{"compound": "CrZrSe₄", "space_group": "P2/m, no. 10", "method": "r²SCAN+rVV10", "avg. NN distance at the Cr site (6 neighbors) [angstrom]": 2.540}
{"compound": "CrRuFe2P4", "space_group": "Pm", "method": "DFT-r2SCAN", "avg. NN distance at the Cr site (6 neighbors) [angstrom]": 2.369}
{"compound": "ordered CrGe₂Se₀.₅Te₂.₅", "space_group": "C2/m, no. 12", "method": "DFT-PBEsol", "avg. NN distance at the Cr site (6 neighbors) [angstrom]": 2.783}